r²SCAN gives an O atom (neighbours Ga at 1.89 Å (which has 3 O), In at 2.15 Å (5 O), In at 2.15 Å (5 O), Ga at 2.25 Å (5 O); 2.53 Å from the defect) at an O vacancy (charge +1; the missing O was bonded to 1 In and 2 Ga; nearest metals Ga at 1.7 Å, In at 2.2 Å, Ga at 2.7 Å, In at 3.4 Å and Ga at 3.4 Å) in a-InGaZnO (In:Ga:Zn = 1:4:1) (remark: a learned potential made the glass; this form is never the stable one in HSE06) a local s spin magnetization inside the PAW sphere of 0.010 electrons and a p-projected spin density integrated over the atomic PAW sphere of 0.060 electrons. HSE predicts that Al-doped monoclinic Hf0.5Zr0.5O2 (P21/c) with Al on 6.25% of cation sites and charge-compensating vacancies on 1.56% of O sites (fully relaxed, single Hf15Zr15Al2O63 SQS) (remark: not checked against measurements) has a mean electronic dielectric constant of 4.29. HSE06+rVV10 on r²SCAN+rVV10 geometries predicts that one Li atom on free-standing monolayer graphene with a single C vacancy at 4% biaxial stretching (remark: the same calculation in r2SCAN+rVV10 missed its lab check) has a binding energy at the most stable site, relative to the free atom (positive = bound) of 3.34 eV, a saddle-point energy for passing through, measured from the free-atom limit of -1.72 eV, a lowest-energy-site energy with respect to an adatom on the pristine monolayer of -1.64 eV and a saddle-point energy for permeation through the sheet, relative to an adatom on the pristine sheet of -0.03 eV. r²SCAN + T-matrix and Boltzmann transport predicts that a fluorine dopant on an oxygen site (F_O) in α-Ga2O3 in R-3c (+1 charge state, 1 × 10²⁰ defects per cm³, excluding scattering by free carriers, isotropic average) (remark: this method missed its lab check on dopants that give free carriers; the defect's scattering is probably a little low) has a LTC at room temperature with a 20 nm boundary MFP of 5.80 W/mK, a LTC at room temperature with a 100 nm boundary MFP of 9.00 W/mK and a LTC at room temperature with a 1000 nm boundary MFP of 13.3 W/mK. B2GP-PLYP-D3(BJ)//ωB97X-D3(BJ) gives gas-phase negative ion formation via e⁻ + FeOF → FeF⁻ + O (remark: not checked against measurements; a ground state's spin is unsure) a 0 K thermochemical threshold energy of 3.10 eV. scalar-relativistic LDA predicts that an isolated pair of neutral H and Rh atoms (lowest electronic state found, relative to the separate atoms) (remark: not checked against measurements) has a potential energy of interaction with the atoms 1.2 Å apart of -2.150 eV and a potential energy of interaction with the atoms 1.3 Å apart of -3.120 eV. B3LYP-D4/C-PCM predicts that the intermediate in the aqueous cleavage of the Ge-Ge bond of GeH(GeH3)(OH)-GeH3 (a cluster model of germanium) by F⁻ (3 further explicit waters, etchant at 1 mol/L, direct path with no adduct; at this point: with the bond broken and a new group on the center) has a Ge-Ge bond distance (bond to the leaving group) of 4.186 Å, an internuclear separation R(Ge–F) of the new bond of 1.829 Å and an angle between the newly bound group and the leaving group at the reaction center of 95 degrees. HSE06+rVV10 on r²SCAN+rVV10 geometries gives W/1H-MoTe2 free-standing monolayer with one Te2 double vacancy, both Te atoms of a column removed (one W atom) (remark: the same calculation in r2SCAN+rVV10 missed its lab check) a binding energy at the most stable site, relative to the free atom (positive = bound) of 6.35 eV and a lowest-energy-site energy with respect to an adatom on the pristine monolayer of -4.65 eV. r²SCAN+rVV10 predicts that the reaction H* + H* → H2(g) (recombinative desorption) at neighbouring atoms of two dimers in one row (Si-H and Si-H) on H-covered Si0.5Ge0.5(001)-(2×1) under −2.0% epitaxial strain, commensurate with Si (slab model with a 2.36 nm² lateral cell) (remark: one random arrangement of the alloy) has a d(H–H) at the TS (bond formed) of 0.78 Å, a transition-state interatomic distance of the Si–H bond broken in the reaction, smaller of two values of 2.35 Å, a TS bond length of the longer of the two Si–H bonds that are cleaved of 2.39 Å and a lower bound on the imaginary frequency of the transition state of 248 cm-1. transition-state theory on r²SCAN+rVV10 predicts that the reaction Ru(tmm)(CO)3 → Ru(tmm)(CO)2* + CO* (Ru(tmm)(CO)3 = tricarbonyl(trimethylenemethane)ruthenium) at a full inhibitor layer of CF3COOH (bound by CF3COOH → C2O2F3* + ½ H2; 6.1 per nm²) on bare Cu(111) (1.48 nm² cell, gas at 10 Pa) (remark: not checked against measurements; a surface atom is drawn up, over an unknown barrier; an unconfirmed saddle; with estimated vibrations) has a log₁₀ of the Arrhenius prefactor for the surface reaction starting from the adsorbed state, in s⁻¹, at 250 °C of 13.0 and a log10 k_fwd (k_fwd in s⁻¹, adsorbed reactant) at 250 °C of -7.9. PBE0-D3(BJ) on r²SCAN+rVV10 geometries predicts that the reaction Si-N + H2O → Si-OH + H-N of one molecule with one Si-N bond in amorphous Si2N2O (at one 1.79 Å bond picked for a low transition state, with the attacked Si bonded to 4 N, and the leaving N to 3 Si at angles of 93° and 156° to the bond) (remark: the same calculation in r2SCAN+rVV10 missed its lab check on reaction energies; a learned potential made the glass) has a Δ_rE relative to the infinitely separated molecule and glass, negative if exoergic of -1.19 eV. RPBE + Boltzmann transport with electron-phonon scattering gives LiBi in P4/mmm (remark: the same calculation in r2SCAN missed its lab check) a phonon-limited electrical resistivity along a at 295 K of 10.4 uOhm cm, a c-axis phonon-limited resistivity at 295 K of 23.6 uOhm cm, a phonon-limited resistivity 3/Tr(σ) at 295 K of 12.7 uOhm cm and a phonon-limited electron mean free path at 295 K, calculated as ρλ divided by the phonon-limited resistivity of 7.92 nm. transition-state theory on HSE06-D3(BJ)//r²SCAN+rVV10 gives the etch step (*Si)SiH2Cl + HF(g) → *SiH + SiH2ClF(g) (HF breaking the last Si-Si back bond) on Si(111):H with one H per top Si (periodic surface cell, 1.15 nm² in area) (remark: r2SCAN+rVV10 missed its lab check on barriers) a base-10 logarithm of the forward rate per unoccupied site in s⁻¹, from the gas at 1 Torr, 25 °C of -20.5, a base-10 logarithm of the forward rate per unoccupied site in s⁻¹, from the gas at 1 Torr, 250 °C of -10.6, a base-10 logarithm of the forward rate per unoccupied site in s⁻¹, from the gas at 1 Torr, 600 °C of -5.2, a base-10 logarithm of the forward rate constant in s⁻¹ at 25 °C, with the adsorbed state as the initial state of -14.6 and a base-10 logarithm of the forward rate constant in s⁻¹ at 250 °C, with the adsorbed state as the initial state of -3.4. ωB97M-V//ωB97X-D3(BJ) gives the gas-phase oxidative addition Rh(MeCp) + HCl → RhH(MeCp)Cl (remark: this method missed its lab check on transition metals' reaction enthalpies) a molar reaction enthalpy Δ_rH at T = 298 K of -184.7 kJ/mol, a ΔG of reaction at 100 °C and 1 bar of -127.5 kJ/mol, a ΔG of reaction at 200 °C and 1 bar of -111.7 kJ/mol, a ΔG of reaction at 300 °C and 1 bar of -95.8 kJ/mol and a ΔG of reaction at 400 °C and 1 bar of -80.0 kJ/mol. detailed balance with unit sticking on r²SCAN+rVV10//rev-vdW-DF2 predicts that CH3CH(CH3)OH on (131)-oriented C54 TiSi2 with a mixed Si/Ti terminating layer (crystal axes chosen so that a < b < c) (remark: the same calculation in rev-vdW-DF2 missed its lab check on binding energies) has a base-10 logarithm of the desorption rate constant in s⁻¹ at 200 °C of 0.2, a base-10 logarithm of the desorption rate constant in s⁻¹ at 300 °C of 3.0 and a base-10 logarithm of the desorption rate constant in s⁻¹ at 400 °C of 4.9. HSE predicts that interstitial iridium (Ir_i) in beta-Si3N4 in P63/m (total magnetization (μB): 1 for q = -2, 0 for q = -3, metastable minimum for q = -2) (remark: one charge is never the lowest (negative U)) has a triple acceptor level (3-/2-) above E_v of 3.81 eV and a triple acceptor level (3-/2-) below E_c of 1.96 eV. transition-state theory on optB88-vdW//r²SCAN+rVV10 gives the reaction Ru(dmbd)(CO)3 → Ru(dmbd)(CO)2* + CO* (Ru(dmbd)(CO)3 = tricarbonyl(2,3-dimethylbutadiene)ruthenium) on (2×1)-O/Mo(110) with 1/2 ML of O at 3-fold sites (1.12 nm² supercell, gas pressure 10 Pa) (remark: r2SCAN+rVV10 missed its lab check on sticking probabilities; includes a rearrangement of the surface; the product can fall back, so it assumes a further step that takes 1 s; the product is barely a minimum) a log10 of the site-normalised net rate (s⁻¹) at 150 °C, parallel reactions not considered of -2.1, a log10 of the site-normalised net rate (s⁻¹) at 250 °C, parallel reactions not considered of -1.5, a log10 of the site-normalised net rate (s⁻¹) at 350 °C, parallel reactions not considered of -2.7 and a log10 of the site-normalised net rate (s⁻¹) at 450 °C, parallel reactions not considered of -4.6. r²SCAN gives the hcp Ru(0001) / B20 RhSi(001) junction (listed from the bottom up, matched at 14:4 surface cells, strained by up to 0.5%, each crystal's close-packed rows turned from the last one's by 9°) (remark: this method missed its lab check; an idealized interface) a work of adhesion between lower ruthenium and upper RhSi of 3.52 J m⁻². ωB97M-V//PBE0-D3(BJ) predicts that the gas-phase reaction InMe2(dmp) + HF → InMeF(dmp) + CH4 (dmp: 3-dimethylaminopropyl) (remark: not checked against measurements; the barrier from the reactants' complex may be much higher) has a single-step enthalpy of the transition state relative to separated reactants at 298 K of 15.5 kJ/mol, a Gibbs free energy of activation at 298 K and 1 bar (one step, relative to separated reactants) of 59 kJ/mol, a Gibbs free energy of activation at 500 K and 1 bar (one step, relative to separated reactants) of 90 kJ/mol and a Gibbs free energy of activation at 700 K and 1 bar (one step, relative to separated reactants) of 120 kJ/mol. r²SCAN on r²SCAN+rVV10 geometries gives a free-standing (101) film of 6 cation layers cut from tetragonal (P42/nmc) HfO2 (indexed on a 3.6 × 3.6 × 5.2 Å cell, bare, doped with 1 Nb for Hf and 1 N for O per 45 Å² cell, dopants in the second cation layer) (remark: not checked against measurements; the doped film is only metastable) a solution energy (taking up monoclinic NbON and giving off monoclinic HfO2) of 0.393 eV per Nb and a change in vacuum-level discontinuity on dopant incorporation (surface near the dopants minus remote surface) of 0.00 eV. r²SCAN on HSE06 geometries gives a carbon dopant on an aluminum site (C_Al) in sapphire (Al2O3) (+3 charge state, S = 1, near-C1 symmetry) a total spin population on the Al atoms of -0.04 electrons, a total spin population on the C atoms of 0.00 electrons and a total spin population on the O atoms of 2.04 electrons. r²SCAN with HSE06 band edges gives an antimony dopant on a zinc site (Sb_Zn) in wurtzite ZnO in P63mc (optimal growth conditions for doping, Sb at 0 eV and Zn at -0.92 eV on a chemical-potential scale where the pure elements are 0) (remark: not checked against measurements) a formation energy (charge +2, Fermi level at VBM) of -1.96 eV, a formation energy (charge +1, Fermi level at VBM) of -0.64 eV and an energy of defect formation with the Fermi level at the gap centre of 0.59 eV. r²SCAN + a Boltzmann size-effect model gives C14 Be2Re ((10-10)-oriented single crystal, current direction [-12-10], completely diffuse boundary scattering at the surfaces) (remark: not checked against measurements; its bulk resistivity comes from a calculation that missed its lab check) a film resistivity ρ at t = 5 nm, T = 295 K of 27.8 uOhm cm, a film resistivity ρ at t = 10 nm, T = 295 K of 22.5 uOhm cm and a film resistivity ρ at t = 20 nm, T = 295 K of 19.7 uOhm cm. scalar-relativistic r²SCAN predicts that a two-atom system of uncharged Br and La in free space (putative electronic ground state) has a gap from the lowest to the next electron configuration found with the atoms 1.2 Å apart of 0.26 eV, a gap from the lowest to the next electron configuration found with the atoms 1.3 Å apart of 0.17 eV, a gap from the lowest to the next electron configuration found with the atoms 1.4 Å apart of 0.16 eV, a gap from the lowest to the next electron configuration found with the atoms 1.5 Å apart of 0.18 eV, a gap from the lowest to the next electron configuration found with the atoms 1.6 Å apart of 0.52 eV and a gap from the lowest to the next electron configuration found with the atoms 1.8 Å apart of 0.09 eV.